Computed values

Calculations on a N-for-C substitution (next to 3 Nb and 1 Si) in C2NbSi (P63mc) (1 in 16) with r2SCAN+D3(BJ)-ATM yield a substitution energy of -1.9 eV.
With PBE, we obtain for SiSn (I-4m2) a volume of 22 Å³ per atom.
Calculations on a sheet of SnGeBi4Te8 (P-1) (2 layers) with rVV10 yield an electron affinity of 4.6 eV.
Calculations on neutral Cl on the Pt site in Cl3Cs2F3Pt (Fmm2) (36-atom cell, from the pure elements) with PBEsol (remark: doubtful: the cell's symmetry or starting geometry may have kept it from a lower structure) yield a formation energy of 4.9 eV.
With MACE-MPA-0 (machine-learned potential), we obtain for PdSi2Ti (Pmc21) a bulk modulus of 73 GPa.
With HSE06, we obtain for Rb2SnF6 (rubidium hexafluorostannate(IV)) (P-3m1) a calculated smallest direct gap of 7.572 eV.
With PBEsol, we obtain for the (010) facet of HfSiTa (Pnma) (5.4 Å film) a calculated band gap of 0.0 eV.
Calculations on KSn4P3O12 (R3c) with PBE (remark: doubtful: the result may have an error that comes from the set-up or the analysis) yield an electron effective mass of 3.13 electron masses.
Calculations on the (11-20) facet of C2TaY (R-3m) (4.9 Å film) with PBE (remark: doubtful: it includes the strain energy of another functional's geometry) yield a surface energy of 2.7 J/m².
With PBEsol, we obtain for CoFe2Ni (P4/mmm) a magnetic moment of 2.0 μB per atom.
Calculations on Mo3Se2Te6W (P-6m2) with rev-vdW-DF2 yield a lattice constant a of 3.477 Å and a lattice constant c of 27.62 Å.
With r²SCAN, we obtain for P substituting for O (next to 1 Si) in HfSiO4 (P-6m2) (1 in 24) a net spin moment of the cell of 1 μB and a largest spin moment on one atom of 0.354 μB.
Calculations on Sb2Se3 (Pnma) with LDA yield a calculated smallest direct gap of 0.731 eV. As measured, it has a smallest direct gap of 1.22 eV.
Calculations on the (110) facet of LiAlH4 (lithium alanate) (P-43m) (5.7 Å film) with AM05 yield a calculated smallest direct gap of 4.797 eV.
With PBE+D4, we obtain for the (100) surface of In5As3Sb2 (I-4m2) (6.7 Å film) an electron affinity of 4.5 eV.
With PBEsol, we obtain for Ge3Hf2N8Si (R-3m) a density of 7.887 g/cm³, a mean distance to the nearest neighbour of 1.975 Å, a lattice constant a of 5.996 Å, a lattice constant c of 14.50 Å, a mean distance from Ge to its 4 nearest neighbours of 2.018 Å and a mean distance from Hf to its 4 nearest neighbours of 2.029 Å.
Calculations on the (110) facet of L10 NiZn (7.5 Å film) with RPBE (remark: doubtful: it includes the strain energy of another functional's geometry) yield a surface energy of 1.3 J/m².
Calculations on the (110) surface of zinc-blende CdS (F-43m) (8.3 Å film) with GLLB-SC yield a calculated band gap of 3.2 eV. In experiments on bulk CdS (sphalerite, F-43m), the band gap is 2.42 eV (298 K).
Calculations on AgBr2Cl4Cs2In (I4/mmm) with RPBE yield an electron effective mass of 0.27 electron masses.
Calculations on PbTa3C2Ge2 (Cmm2) with WC yield a calculated band gap of 0.0 eV.
With PBE, we obtain for Hf6C5 (C2/m) an elastic Debye temperature of 489.3 K.
Calculations on AuSTa5 (F-43m) with optB88-vdW yield a density of states within about 0.4 eV of the Fermi level of 0.593 states/eV per atom.
With LAK, we obtain for an isolated sheet of SiC (carborundum) (P-6m2) (2 layers) (remark: doubtful) an ionization energy of 5.4 eV. When SiC (phase not stated) is measured, the ionisation energy is 6.46 eV (p-type; sum of electron affinity and band gap).
With rev-vdW-DF2, we obtain for the (001) surface of orthorhombic PtSi (Pnma) (8.9 Å film) (remark: doubtful: it includes the strain energy of another functional's geometry) a surface energy of 1.7 J/m².
With HSE06, we obtain for neutral Se on the Ge site in a sheet of GeSSe (under -1% of biaxial strain in its plane, 36-atom cell) (remark: doubtful) an ionization energy of 6.2 eV.
Calculations on Al2B2BaO7 (R32) with r²SCAN yield a formation energy of -3.1 eV per atom.
Calculations on a Nb-for-Ta substitution in a sheet of TaS2 (tantalum disulphide) (under +4% of biaxial strain in its plane, 1 in 12) with HSE06 (remark: doubtful: the step to a band edge, which was taken from another method's bands, may not hold here) yield a calculated gap between filled and empty levels of 0.000 eV.
With PBEsol, we obtain for an Al-for-Si substitution (site 5 of 7) in Co3GePt5Si7 (Pm) (7.14% Al) a density of states within about 0.4 eV of the Fermi level of 0.254 states/eV per atom.
Calculations on the (110) facet of MnZn (Pm-3m) (8.5 Å film) with WC (remark: not the ground state; doubtful: it includes the strain energy of another functional's geometry) yield a surface energy of 1.8 J/m².
With MACE-MPA-0 (machine-learned potential), we obtain for the (110) facet of B3 aluminium arsenide (16.1 Å film) a surface energy of 0.7 J/m².
Calculations on MgZnCl4 (C2/m) with SevenNet-0+D3(BJ) (machine-learned potential) yield a lowest optical phonon at the zone centre (negative if imaginary) of 89.92 cm⁻¹.
With rev-vdW-DF2, we obtain for a (100)-oriented film of MoSi2Ti (about 8 Å thick (on the ordered crystal's own axes), with Ta for the outermost Ti) a work function of 4.7 eV.